Calculations on NaAgIn2Se4 [#42] with MS0 (remark: doubtful: it includes the strain energy of another functional's geometry) yield an energy per atom referenced to the I-4 atomic arrangement of 12.69 meV/atom.
Calculations on Hg2SnSiAs4 [#40] with DFT (r2SCAN) (remark: doubtful: it includes the strain energy of another functional's geometry) yield an energy per atom referenced to the I-4 atomic arrangement of 95.88 meV/atom.
With TM, we obtain for SnGe2C4Si [#121] (remark: doubtful: it includes the strain energy of another functional's geometry) an energy per atom referenced to the I-4 atomic arrangement of -15.97 meV/atom.
With SOGGA11-X, we obtain for CuHg2GaSe4 [Fmm2] (remark: doubtful: it includes the strain energy of another functional's geometry) an energy per atom referenced to the I-4 atomic arrangement of 11.43 meV/atom.
With TM, we obtain for BeCu2GeS4 [#40] (remark: doubtful: it includes the strain energy of another functional's geometry) an energy per atom referenced to the I-4 atomic arrangement of 34.39 meV/atom.
With PET-MAD-S 1.6 (machine-learned potential), we obtain for Ag2InAsS4 [Aem2] (remark: doubtful: the cells may differ in a second way, such as a distortion that only some of them made, so their differences needn't come from the stated change) an energy per atom referenced to the I-4 atomic arrangement of -43.02 meV/atom.
Calculations on MgAg2GeSe4 [Ama2] with PBEsol+D3 (remark: doubtful: it includes the strain energy of another functional's geometry) yield an energy per atom referenced to the I-4 atomic arrangement of 8.156 meV/atom.
With AM05, we obtain for CaMgPb2P4 [#121] (remark: doubtful: it includes the strain energy of another functional's geometry) an energy per atom referenced to the I-4 atomic arrangement of 24.59 meV/atom.
Calculations on Hg2SnSiP4 [#40] with DFT (r2SCAN) yield an energy per atom referenced to the I-4 atomic arrangement of 42.12 meV/atom.
With DFT (PBEsol), we obtain for Hg2GeSiAs4 [#39] an energy per atom referenced to the I-4 atomic arrangement of 38.49 meV/atom.
With SOGGA, we obtain for ZnGa2Po4 [#39] (remark: doubtful: it includes the strain energy of another functional's geometry) an energy per atom referenced to the I-4 atomic arrangement of 5.413 meV/atom.
Calculations on CdHgZn2S4 [#42] with DFT (r2SCAN) yield an energy per atom referenced to the I-4 atomic arrangement of 12.27 meV/atom.